{"formula": "the reaction Ir(cyclo[CCHCHCHCH])(CO)2* → Ir(CO)2* + cyclo[CCHCHCHCH]* on Ir(111)", "xc": "harmonic transition-state theory on optB88-vdW//rev-vdW-DF2", "remark": "the same calculation in rev-vdW-DF2 missed its lab check on barriers; an adsorbate's ring lies on the surface, and has nearly left its metal", "log10(kf/s⁻¹) at 200 °C": 5.7, "log10(kf/s⁻¹) at 300 °C": 7.1, "log10(kf/s⁻¹) at 400 °C": 8.1}
{"formula": "loss of one H atom from adsorbed CH3OH to the Ru(0001) surface, leaving CH2OH* and H*, at a fluorine precoverage of 11.8 atoms per nm²", "case": "surface cell area 1.02 nm²", "xc": "harmonic transition-state theory on RPBE//rev-vdW-DF2", "remark": "the barrier may be too high, as the path starts above the reactants' lowest state", "log10(kf/s⁻¹) at 200 °C": -4.1, "log10(kf/s⁻¹) at 300 °C": -1.3, "log10(kf/s⁻¹) at 400 °C": 0.8}
{"formula": "N2O* dissociation to N2* + O* on CH2CHCH2/Mo(110) with 2.7 CH2CHCH2 species/nm²", "case": "surface cell area 1.12 nm²", "xc": "harmonic transition-state theory on optB88-vdW//rev-vdW-DF2", "remark": "the same calculation in rev-vdW-DF2 missed its lab check on clean surfaces' barriers; an adsorbed state may be short-lived; it may split as it lands", "log10(kf/s⁻¹) at 200 °C": 12.8, "log10(kf/s⁻¹) at 300 °C": 12.8, "log10(kf/s⁻¹) at 400 °C": 12.8}
{"formula": "the reaction CH3OH* → CH2OH* + H* on Rh(211) precovered with 1.7 (Cp) per nm²", "case": "1.78 nm² cell", "xc": "harmonic transition-state theory on r²SCAN+rVV10//rev-vdW-DF2", "remark": "the same calculation in rev-vdW-DF2 missed its lab check on clean surfaces' barriers; the search may have missed a lower arrangement of the layer; the slab's lower magnetic state isn't used", "log10(kf/s⁻¹) at 200 °C": 8.7, "log10(kf/s⁻¹) at 300 °C": 9.3, "log10(kf/s⁻¹) at 400 °C": 9.7, "common logarithm of the rate constant of the back reaction in s⁻¹ per site, at 300 °C and unit coverages": 4.5}
{"formula": "surface dissociation step CH2CH* + * → CH2C* + H* on Al/Ru-terminated RuAl(110)", "xc": "harmonic transition-state theory on r²SCAN+rVV10//rev-vdW-DF2", "remark": "the same calculation in rev-vdW-DF2 missed its lab check on barriers; the slab's lower magnetic state isn't used", "log10(kf/s⁻¹) at 200 °C": 11.0, "log10(kf/s⁻¹) at 300 °C": 11.4, "log10(kf/s⁻¹) at 400 °C": 11.8, "common logarithm of the rate constant of the back reaction in s⁻¹ per site, at 300 °C and unit coverages": 5.5}